Calculated properties

compound  symmetry  system  functional  remark  result
clean Ta(110)  -  C atom (in C2H5N; bonded to 2 H and N, and to 2 Ta of the surface) of reacted SiMe2(NMe2)2 (split into C4H12NSi (on Ta), C2H5N (on Ta) and H (on Ta)), adsorbate coverage of 0.81 per nm²  r2SCAN on r2SCAN+rVV10 geometries  other products may be lower  initial-state Bader charge of C (no core hole) -0.20 e; Bader atomic charge q(C) in the core-hole final state, hole charge counted -0.93 e; increase in the adsorbate's Bader electron population with the core hole (an overestimate of the charge transfer) 0.65
GaAs  -  Mg at the Ga position next to S at the As position, charge 0, atom: S with 3 Ga at 2.45 Å and 1 Mg at 2.49 Å, part of the defect  r2SCAN ΔSCF  such values missed their lab check, which had only other elements; one k-point can split like atoms by about 0.3 eV  S 2p binding energy minus that of sulfur substituting for arsenic in charge state +1 -0.37 eV; initial-state S 2p binding-energy shift with respect to the S_As defect with charge +1 -0.56 eV; final-state relaxation contribution to the S 2p BE shift (reference: S on the As sublattice at charge +1) 0.19 eV
tetragonal SrTiO₃  I4/mcm, no. 140  Al at the Ti position next to a missing O atom, charge +2, spin 1/2, on the O site with 4 Sr and 2 Ti at a mean 2.49 Å, about C1 symmetry, nucleus: O with 2 Ti at 1.93 to 2.00 Å and 3 Sr at 2.60 to 2.81 Å, 2.89 Å from the atom with the most spin, mean of 2 alike  DD-PBE0 on HSE06 geometries  some of the distortion may be the host's own  a_iso(¹⁷O) -4.46 MHz; ¹⁷O anisotropic HFCC A_aniso (A∥ = A_iso + 2A_aniso) -4.32 MHz; C_Q(¹⁷O) -1.24 MHz; Voronoi atomic spin population ρ 0.025 electrons
amorphous Ga-Zn oxide (Ga:Zn = 1:1)  -  O atom (bonded to 1 Ga and 2 Zn; 3.04 Å from the defect) at an O vacancy holding one H (charge -1; as H on metal; the missing O was bonded to 2 Ga and 1 Zn; nearest metals Zn at 1.7 Å, Ga at 1.7 Å, Ga at 2.1 Å, Zn at 3.4 Å and Ga at 3.5 Å)  r²SCAN  such values missed their lab check; a learned potential made the glass; metals trap two of the electrons  ¹⁷O quadrupole coupling constant (C_Q) 3.81 MHz; quadrupolar asymmetry parameter η_Q 0.61
cubic BAs  -  Y at the B position, Y relaxes away from the ideal site, net defect charge +2, phonon scattering by carriers not included  r2SCAN + T-matrix and Boltzmann transport  this method missed its lab check on dopants that give free carriers; rough, as it's largely extrapolated to long waves; rough, as its electronic state depends on the k-points; sensitive to a small gap between the defect's levels  phonon thermal conductivity at 300 K and a defect density of 1 × 10²¹ cm⁻³ 24.0 W/mK
amorphous phase of In-Ga-Zn-O with 1:2:1 cation stoichiometry  -  O atom (bonded to 1 In, 1 Ga and 2 Zn; 2.81 Å from the defect) at an O vacancy holding one H (charge +1; as H on metal; the missing O was bonded to 2 In and 1 Ga; nearest metals Ga at 1.9 Å, In at 2.3 Å, In at 2.3 Å, Zn at 3.0 Å and In at 3.7 Å)  r²SCAN  such values missed their lab check; a learned potential made the glass  ¹⁷O quadrupole coupling constant (C_Q) 3.96 MHz; quadrupolar asymmetry parameter η_Q 0.79
aqueous cleavage of the Si-H bond of Si-H at a corner of a ten-atom cage cut from silicon and capped with H, as on a (111) face (a cluster model of silicon) by NH2O⁻  -  3 additional explicit water molecules, 1 M etchant, associative mechanism  ωB97M-V/SMD//B3LYP-D4  this method missed its lab check  ΔG(separated reactants → product complex) at 25 °C 0.3 kJ/mol
1T-HfS2  P-3m1  Cu on Hf's site  HSE  less sure for a partly filled d or f shell; a charge may not be stable; a lower state may be missing; this method missed its lab check  E(2-/3-) - E_VBM 1.67 eV; E_CBM - E(2-/3-) 0.20 eV
TaB₂  P6/mmm, no. 191  Bi at the B position  PBEsol on r2SCAN geometries  not checked against measurements  dissolution energy of Bi with elemental bulk Bi and B as reference states 13.11 eV
Al(C₂H₅)₃* dissociation to Al(C₂H₅)₂* and C₂H₅* on the Al-terminated RuAl(100) surface at a precoverage of 5.6 Cl nm⁻²  -  surface cell area 1.07 nm²  harmonic transition-state theory on rev-vdW-DF2  this method missed its lab check on clean surfaces' barriers; the search may have missed a lower arrangement of the layer; may be too fast, as any rise to the separated fragments isn't counted  log10 k_f(200 °C) in s⁻¹ 10.2; log10 k_f(300 °C) in s⁻¹ 10.7; log10 k_f(400 °C) in s⁻¹ 11.1
binding equilibrium C₆H₆NO₆³⁻ + [Zn(H₂O)₆]²⁺ ⇄ [Zn(C₆H₆NO₆)(H₂O)₂]⁻ + 4 H₂O (aqueous)  -  ligand, in any protonation state: nitrilotriacetate  LC-ωPBE-D3(BJ)/SMD//B3LYP-D4 with no outer waters  the same calculation in ωB97M-V/SMD missed its lab check; the method's mean absolute error on like measurements is 10.4 log units  log K for binding at 25 °C 32.0
gas-phase dissociative ionization e⁻ + HfH(NMe2) → HfH + NMe2⁺ (rearranged) + 2 e⁻  -  -  CCSD(T)//ωB97X-D3(BJ)  not checked against measurements; the spin-orbit correction may lower a closed shell slightly too much  thermochemical threshold E_th(0 K) 9.90 eV
amorphous ternary oxide containing indium and gallium in a mole ratio of 2 to 1  -  O atom (bonded to 3 In and 1 Ga; 3.59 Å from the defect) at an O vacancy (charge +2; the missing O was bonded to 4 In; nearest metals In at 2.2 Å, In at 2.3 Å, In at 2.3 Å, In at 2.5 Å and In at 3.6 Å)  HSE06 on r2SCAN geometries  such values missed their lab check; a learned potential made the glass  ¹⁷O quadrupole coupling constant (C_Q) 1.68 MHz
4H-SiC  -  N at the C position next to a missing C atom, first defect on the hexagonal (h) and second on the cubic (k) C site, net magnetic moment 1 μB when the charge is 0 and 0 μB when it is -1  r²SCAN  such values missed their lab check  relaxation energy in charge state 0, from the equilibrium geometry of charge state -1 0.45 eV; S (q = 0, from the q = -1 geometry) 8.8; ħω_eff, charge state q = 0, along the 0/-1 configuration coordinate 45 meV; relaxation energy in charge state -1, from the equilibrium geometry of charge state 0 0.50 eV; S (q = -1, from the q = 0 geometry) 8.8; ħω_eff, charge state q = -1, along the 0/-1 configuration coordinate 51 meV
h-BN  P63/mmc  O on N's site next to O on N's site, at the measured lattice, charge 0, atom: O with 2 B at 1.36 to 1.40 Å, part of the defect  PBEsol ΔSCF on r2SCAN geometries  such values missed their lab check  O 1s binding energy minus that of oxygen substituting for nitrogen in charge state +1 -4.09 eV
the aqueous cleavage of the Sn-O bond of Sn(OH)3-OGa(OH)2(H2O) (a cluster model of an oxide of In, Ga, Zn or Sn, such as IGZO or ITO) by HF2⁻  -  3 further explicit waters, etchant at 1 mol/L, a path on which the metal first binds the new group  ωB97M-V/SMD//B3LYP-D4  this method missed its lab check; the metal has fewer neighbors than in many solids, so may react far more easily than its film; the metal may hold too few waters; ωB97M-V's barriers on metals are below measured ones; forms with a further bridge, which can be much lower, were left out  ΔG‡ at 25 °C (maximum rise in G from the reactants or any prior minimum) 38.4 kJ/mol; log₁₀(k_TST/s⁻¹) per bond (25 °C, [etchant] = 1 M) 6.1
hexagonal La₂O₃  -  Hf at the La position next to Hf at the La position, charge +2, on the O site with 4 La at 2.37 to 2.45 Å, atom: Hf with 6 O at 2.07 to 2.22 Å, part of the defect  HSE06 ΔSCF on r2SCAN geometries  such values missed their lab check, which had only other elements; the frozen core may make Hf's shifts 10 to 20% too large  Hf 4f binding energy minus that of hafnium substituting for lanthanum in charge state +1 0.10 eV
NiAl  Pm3̄m, no. 221  vacancy-assisted Sb migration, from substitutional Sb on the Ni sublattice plus an Ni vacancy, the most stable pair having Sb on an Al site  r²SCAN  -  Bader charge on Sb in the most stable configuration -0.49 e; m_Sb, lowest-energy state 0 Bohr magnetons; ΔV_rel (ground state) 11.2 Å³; nearest antimony-nickel separation in the lowest-energy state 2.49 Å; nearest antimony-aluminum separation in the lowest-energy state 2.79 Å
diffusion of the Ru self-interstitial along the coincidence interface of RuAl(110) with Ti-terminated TiN(111)  -  13:21 surface unit cells, twist angle 11.3°, in-plane strain in TiN of 1.7% and -1.2%  r²SCAN  this method missed its lab check; an idealized interface  point-defect segregation energy from bulk RuAl (negative if exothermic) -1.55 eV
InAl₇N₈  Cm, no. 8  Sr at the Al position, alloy with ordered site occupancy, 2a crystallographic site with 4 adjacent nitrogen atoms, 1.91 Å away on average, μ_i set to the energy per atom of each pure element  r2SCAN with HSE06 band edges  not converged with the cell's size; not checked against measurements  formation energy (E_F = E_g/2) 4.27 eV; thermodynamically stable charge state at E_F = E_VBM + E_g/2 -1 e
H interstitial near the o-HfO₂(100)/a-SiO₂ interface  -  within amorphous SiO₂, 1.0 Å off interface 2, attached to 1 O in charge state q = +1, to 1 Hf and 1 Si in charge state q = -1  r²SCAN  one site in one model; shallow levels aren't counted  equilibrium defect charge state for E_F at the orthorhombic HfO₂ VBM 1 e; preferred charge state with E_F at the bottom of the conduction band of orthorhombic HfO₂ -1 e
CH₂OH on Cp-precovered Ru(0001) (1.9 Cp/nm²)  -  surface cell area 1.59 nm²  r2SCAN+rVV10//rev-vdW-DF2  the same calculation in rev-vdW-DF2 missed its lab check on clean surfaces  formation energy relative to CH₄(g), H₂O(g) and H₂(g) 0.93 eV
freestanding Hf₀.₅Zr₀.₅O₂ membrane with (001) faces and 6 cation layers, derived from the antipolar orthorhombic Pbca polymorph  -  hkl for a, b, c = 10.0, 5.2, 5.1 Å, Hf and Zr on alternating planes, no adsorbates, 2 Gd_Hf and 1 V_O in each 53 Å² surface cell, dopants in the first subsurface cation layer  LDA on r2SCAN+rVV10 geometries  the same calculation in r2SCAN+rVV10 missed its lab check; includes a lasting rearrangement of the host; the doped film is only metastable with the dopants in the middle; includes a rearrangement of a face with the dopants in the middle  energy of segregation from the middle of the film (negative if exothermic) -0.706 eV per Gd
SnF₄(001) surface  -  top Sn atom (originally bonded to 6 F) carrying 2 H (the surface has 2 F fewer), 1.65 nm² surface cell  r2SCAN+rVV10  a state may be metastable  net Bader charge on the Sn atom 2.17 e; total Bader charge on the ligands -0.48 e; outward shift of the Sn atom 0.08 Å; minimum Sn-surface bond length 2.13 Å; number of unbroken bonds between the Sn atom and the surface 4